Pb4Bi (P-3m1) by GGA-PBEsol -> density of states N(E) averaged over approximately EF ± 0.2 eV 0.573 states/eV per atom
ZnNbF6 (P312), at 10 GPa by LDA -> density of states N(E) averaged over approximately EF ± 0.2 eV 1.188 states/eV per atom
B2 VRu (No. 221), +3% biaxial strain in the (110) plane, other dimensions held by rev-vdW-DF2 -> density of states N(E) averaged over approximately EF ± 0.2 eV 1.907 states/eV per atom, Fermi-surface average of vF 2.627 10⁵ m/s, strain energy 40.02 meV/atom, average in-plane normal stress (+ tensile, − compressive) 14.94 GPa
InGa3NAs3 (No. 6), +3% biaxial strain in the (010) plane by AM05 -> density of states N(E) averaged over approximately EF ± 0.2 eV 0.082 states/eV per atom